{"formula": "OH-covered a-SiO2 with 4.1 OH nm⁻²", "case": "reaction O-H* + SiMe3(NEt2) → O-SiMe2(NEt2)* + CH4 (first ligand exchange), lateral cell area of 1.45 nm²", "xc": "RPBE//r2SCAN+rVV10", "remark": "not checked against measurements; one patch of a glass that a learned potential made", "ΔE_ads before reaction (negative if bound) [eV]": 0.09, "energy change on going from the separated reactants to the separated products [eV]": -1.13, "reaction energy at the most stable site found, from separated reactants to separated products [eV]": -1.14, "energy of reaction from isolated reactants to adsorbed products, before any product desorbs [eV]": -1.01, "desorption energy of the gaseous product [eV]": -0.12}
{"formula": "Si(100)-(2×1), with one H on each dimer atom", "case": "etch step (*Si)SiCl3 + Cl2(g) → *SiCl + SiCl4(g) (Cl2 breaking the last Si-Si back bond; once the site has reacted with 2 HCl), 1.18 nm² cell", "xc": "ωB97M-V//r2SCAN+rVV10", "remark": "not checked against measurements", "adsorption energy of the reactant in the initial state, negative when bound [eV]": -0.24, "reaction energy from the separated reactants to the separated products, at the best site found [eV]": -3.26}